Calculated properties

r2SCAN meta-GGA gives BaY2GeN4 (space group Cmcm) (at 300 K) an upper cut-off frequency enclosing 50% of the integrated spectral thermal conductivity κ(ω) of 65 cm^-1 and an upper cut-off frequency enclosing 90% of the integrated spectral thermal conductivity κ(ω) of 216 cm^-1.
r2SCAN meta-GGA gives rhombohedral Sr2RhRuO6 (space group #148) a root-mean-square displacement of Sr along one axis at 298 K of 0.081 Å, a root-mean-square displacement of Rh along one axis at 298 K of 0.051 Å, a root-mean-square displacement of Ru along one axis at 298 K of 0.051 Å and a root-mean-square displacement of O along one axis at 298 K of 0.092 Å.